Simulation summary

formula	symmetry	case	theory	remark	result
Cu2ZnGa2S5	Cm, no. 8	(010) plane strained biaxially by +2.4%, remaining dimensions unchanged	hybrid DFT (HSE06)	-	computed bandgap 1.5 eV
corundum-type Mg4Ta2O9	P-3c1, no. 165	(0001) plane strained biaxially by +1.5%, remaining dimensions unchanged	B3LYP	-	computed bandgap 6.1 eV
antiperovskite Ti3InN	-	-2.4% isotropic strain within the (111) plane	mBEEF	-	elastic strain energy 5.478 meV/atom; average in-plane stress (σ_xx + σ_yy)/2 (tensile > 0) -3.688 GPa
Ni2SiO4	Fd-3m, no. 227	-	hybrid DFT (HSE06)	-	magnetic moment per atom 0.6 μ_B/atom
Ag2TlSe2	I4/mmm, no. 139	-	DFT (r2SCAN)	-	ρ 7.810 g/cm³; average nearest-neighbor distance 2.856 Å; unit-cell parameter a 4.116 Å; unit cell dimension c 14.51 Å; Ag-site bond length averaged over the 8 nearest neighbours 2.808 Å
Hf5MoNi4	P4/mmm	-	SevenNet-l3i5 (machine-learned potential)	without LO-TO splitting	highest Γ-point phonon frequency 187 cm-1
Zr2Nb3CrN6	P3m1, no. 156	-	DFT (LDA)	-	DOS within ~0.4 eV of E_F 0.435 states/eV per atom; spin polarisation near the Fermi level -3.97 %; largest on-site spin moment 1.871 μB
Al3As2Sb	Immm	-	hybrid DFT (HSE06)	-	ΔE_f -0.2 eV per atom
87R-SiC	-	uniaxial ε_[1-100] = +1.5%, ε_⊥ = 0	hybrid DFT (HSE06)	-	average nearest-neighbor distance 1.889 Å; min. Si–1NN distance 1.888 Å; longest Si bond length in the first coordination shell 1.901 Å
TiPt3Cu2	Cmmm	-	hybrid DFT (HSE06)	-	average volume per atom 14 Å³/atom
Ba2LiAg3Al4	P-4m2	-	DFT (PBEsol)	-	average volume per atom 23 Å³/atom
Zn4Ag3	I4/mmm, no. 139	-	DFT (r2SCAN)	-	ρ 9.054 g/cm³; average nearest-neighbor distance 2.700 Å; unit-cell parameter a 3.059 Å; unit cell dimension c 22.94 Å; mean distance between the Zn site and its first-shell neighbors 2.796 Å